{"compound": "B- and P-doped silica glass with B:P:Si = 3:2:14 (simulated as Si28B6P4O75)", "system": "reaction B-O + H2O → B-OH + H-O of one molecule with one B-O bond, at one 1.35 Å bond picked as typical, with the attacked B bonded to 3 O, and the leaving O to 1 B and 1 Si at an angle of 142° to the bond, before the molecule comes", "method": "r2SCAN+rVV10", "remark": "the glass is a bond-switching model", "Bader charge on B at the site of attack [e]": 2.43, "q_Bader(leaving O) [e]": -1.62}
{"compound": "BSG dielectric containing four boron atoms per 15 silicon atoms (represented by Si30B8O72)", "system": "reaction B-O + H2O → B-OH + H-O of one molecule with one B-O bond, at one 1.37 Å bond picked for a low product, with the attacked B bonded to 3 O, and the leaving O to 2 B at an angle of 130° to the bond, in the product", "method": "r2SCAN+rVV10", "remark": "the glass is a bond-switching model", "Bader charge on B at the site of attack [e]": 2.42, "q_Bader(leaving O) [e]": -1.46, "Bader charge on the O atom of the molecule [e]": -1.43, "atoms-in-molecules (AIM) net charge of the transferred hydrogen [e]": 0.66}
{"compound": "amorphous sp²-bonded BN", "system": "reaction B-N + H2 → B-H + H-N of one molecule with one B-N bond, at one 1.51 Å bond picked for a low transition state and for a low product, with the attacked B bonded to 3 N, and the leaving N to 3 B at angles of 105° and 135° to the bond, in the product", "method": "r2SCAN+rVV10", "remark": "the glass is a bond-switching model", "Bader charge on B at the site of attack [e]": 2.13, "q_Bader(leaving N) [e]": -1.91, "AIM charge on the attacking hydrogen atom from the reactant molecule [e]": -0.63, "atoms-in-molecules (AIM) net charge of the transferred hydrogen [e]": 0.42}
{"compound": "amorphous Si28B24N54C8H10 cell representing SiBCN with 8 at.% H", "system": "reaction B-C + NH3 → B-NH2 + H-C of one molecule with one B-C bond, at one 1.55 Å bond picked as typical, with the attacked B bonded to 2 N and 1 C, and the leaving C to 2 B and 2 Si at angles of 99°, 111° and 118° to the bond, at the transition state", "method": "r2SCAN+rVV10", "remark": "the glass is a bond-switching model", "Bader charge on B at the site of attack [e]": 2.26, "q_Bader(leaving C) [e]": -2.45, "Bader charge on the N atom of the molecule [e]": -1.55, "atoms-in-molecules (AIM) net charge of the transferred hydrogen [e]": 0.31}